Simulation summary

zircon (ZrSiO4), Na interstitial defect
functional: r²SCAN with HSE06 band edges
remark: a lower state may be missing
highest stable charge state: 1 e
minimum stable charge state: 0.00 e

orthorhombic antimony triselenide, Ga-on-Sb substitution, Wyckoff position 4c, coordinated by 5 Se at an average distance of 2.84 Å
functional: r²SCAN+rVV10 with HSE06 band edges
remark: a further charge may be stable; a charge may not be stable
highest stable charge state: 0.00 e

B20 ruthenium monosilicide, Co interstitial defect
functional: HSE06 hybrid DFT
remark: a lower state may be missing; a charge may not be stable; a further charge may be stable; this method missed its lab check
highest stable charge state: 1 e
minimum stable charge state: -2 e

2H-molybdenum disulphide in P6_3/mmc, I-on-S substitution
functional: r²SCAN+rVV10 with HSE06 band edges
remark: this method missed its lab check
highest stable charge state: 1 e
minimum stable charge state: -1 e

boron carbide (B4C) in Cm, W interstitial defect
functional: HSE06 hybrid DFT
remark: a lower state may be missing; this method missed its lab check
highest stable charge state: 2 e

3C-silicon carbide in F-43m, Ni interstitial defect
functional: DD-RSH-CAM
remark: a lower state may be missing; a further charge may be stable; this method missed its lab check
highest stable charge state: 2 e
minimum stable charge state: 0.00 e

indium nitride (InN), Al interstitial defect
functional: r²SCAN with HSE06 band edges
remark: a further charge may be stable; a lower state may be missing; this method missed its lab check
highest stable charge state: 3 e
minimum stable charge state: 0.00 e

sinoite (disilicon dinitride oxide), Au-on-Si substitution
functional: HSE06 hybrid DFT
highest stable charge state: 1 e
minimum stable charge state: -5 e